DFT results

Formula & Symmetry & Case & Functional & Remark & Work function φ [eV] & expt. \\
\hline
WMoTe4 & Pmn21 & sheet, 2 layers & optB88-vdW & - & 4.67 & - \\
LiNi2Sn & #225 & (1 1 0)-oriented surface, 8.5 Å thick film & DFT (r2SCAN) & - & 4.22 & - \\
CGe4Si5 & #44 & (1 0 0)-oriented surface, 7.5 Å thick film & DFT-LDA & - & 4.94 & - \\
ThS & Fm-3m & (110) surface, 6.0 Å film & r2SCAN+SOC & - & 3.08 & ThS (Fm-3m): work function 3.4 eV (Richardson constant 100 A/cm2K2) \\
diiron arsenide & #129 & (0 0 1)-oriented surface, 11.6 Å thick film & DFT (PBEsol) & - & 3.96 & - \\
Al3Cu2 & #164 & (10-11)-oriented surface, 8.8 Å thick film & DFT (PBE) & - & 4.20 & - \\
NiAs-type CrSb & P63/mmc & (11-20) surface, 7.9 Å film & DFT (PBEsol) & - & 4.52 & - \\
diarsenic triselenide & - & iodine replacing selenium (I_Se) (site 1 of 3) in a sheet, x_I = 8.33% & DFT (PBEsol) & doubtful & 4.30 & - \\
Ge2IrPt & #31 & (1 0 0)-oriented surface, 5.5 Å thick film & DFT (PBEsol) & - & 4.78 & - \\
AlCNb2 MAX phase & - & (11-20)-oriented surface, 6.2 Å thick film & DFT (PBEsol) & - & 3.64 & - \\
AlB2-type CrB2 & P6/mmm & (11-20) surface, 5.9 Å film & DFT (PBEsol) & - & 5.62 & CrB2 (P6/mmm): work function 3.2 eV (298 K) \\
HfN2Nb & #187 & (11-20)-oriented surface, 9.1 Å thick film & DFT (PBE) & - & 3.99 & - \\
nickel diphosphide & - & (001)-oriented slab, about 14 Å thick, with sulfur in place of the outermost phosphorus & DFT (r2SCAN) & - & 5.11 & - \\
C & R-3m & sheet, 3 layers & rev-vdW-DF2 & doubtful & 4.44 & C (graphene): work function 4.5 eV (monolayer, undoped) \\
lithium osmate & #167 & (11-20)-oriented surface, 5.1 Å thick film & DFT (PBE) & - & 5.14 & - \\
TaW & Cmmm & (010) surface, 11.5 Å film & DFT (PBE) & - & 4.76 & - \\